DFT results

Task: estimate the DFT (r2SCAN) result for Hf3GeO8 (I-42m).
Answer: total magnetic moment per atom 0.0 μB per atom